Simulation summary

PET-MAD-S 1.6 (machine-learned potential) gives Ga3B2As4Sb (Cm) a formation energy from the elements of -0.10 eV atom⁻¹. PBEsol predicts that Cu4Pd (I4/m) has a formation energy from the elements of -0.06 eV atom⁻¹. LAK gives PdTa3 (Pm-3n) a formation energy from the elements of -0.10 eV atom⁻¹. MACE-MPA-0 (machine-learned potential) predicts that Cu2NbAs2 (P-3m1) has a formation energy from the elements of -0.12 eV atom⁻¹. LDA predicts that GeHf3 (Pm-3m) (remark: doubtful: it includes the strain energy of another functional's geometry) has a formation energy from the elements of -0.32 eV atom⁻¹. r2SCAN gives AlGa2InO6 (R-3) a formation energy from the elements of -2.23 eV atom⁻¹. BLYP+SOC gives MoSi2Ti3 (P4/mmm) (remark: doubtful: it includes the strain energy of another functional's geometry) a formation energy from the elements of -0.29 eV atom⁻¹. PBEsol gives Al3N2Sb (P3m1) a formation energy from the elements of -0.78 eV atom⁻¹. HSE06 gives Ga2HfMgO6 (R3) (remark: doubtful: it includes the strain energy of another functional's geometry) a formation energy from the elements of -2.63 eV atom⁻¹. r2SCAN predicts that Au9HfNb2 (P-3m1) (remark: doubtful: a missing or small moment may come from starting with too little spin, or none) has a formation energy from the elements of 0.09 eV atom⁻¹. LDA gives Cu3In4 (R-3m) (remark: doubtful: it includes the strain energy of another functional's geometry) a formation energy from the elements of 0.05 eV atom⁻¹. BLYP gives KNaZn2Sb2 (P-3m1) (remark: doubtful: it includes the strain energy of another functional's geometry) a formation energy from the elements of -0.45 eV atom⁻¹. AM05 predicts that Be2CdS4Zn (P3m1) (remark: doubtful: it includes the strain energy of another functional's geometry) has a formation energy from the elements of -0.72 eV atom⁻¹. LDA predicts that SnPt2S2TeSe3 (Cm) (remark: doubtful: it includes the strain energy of another functional's geometry) has a formation energy from the elements of -0.40 eV atom⁻¹. MS2 gives CaFe2NSi2 (I4/mmm) (remark: doubtful: it includes the strain energy of another functional's geometry) a formation energy from the elements of -0.55 eV atom⁻¹. MS-B86bl gives Ga2S3SeTl2 (Cm) (remark: doubtful: it includes the strain energy of another functional's geometry) a formation energy from the elements of -0.51 eV atom⁻¹. r2SCAN+D3(BJ) gives P2Se3 (P-3m1) a formation energy from the elements of 0.09 eV atom⁻¹. MACE-MPA-0 (machine-learned potential) predicts that La6N4SO (C2/m) has a formation energy from the elements of -1.79 eV atom⁻¹. RPA@r2SCAN predicts that AlAsB3N3 (Cm) has a formation energy from the elements of -0.62 eV atom⁻¹. SevenNet-l3i5 (machine-learned potential) gives Mg4SSe3 (Amm2) a formation energy from the elements of -1.28 eV atom⁻¹. PBEsol gives ordered Cd0.5Zn0.5S (P63mc) a formation energy from the elements of -0.69 eV atom⁻¹. PBEsol gives NiPt3Si8 (Pm-3m) a formation energy from the elements of -0.48 eV atom⁻¹. rev-vdW-DF2 gives Mo5Nb2Ta (I4/mmm) a formation energy from the elements of -0.13 eV atom⁻¹. PBEsol gives Al2Fe3Pb (P-3m1) a formation energy from the elements of 0.10 eV atom⁻¹.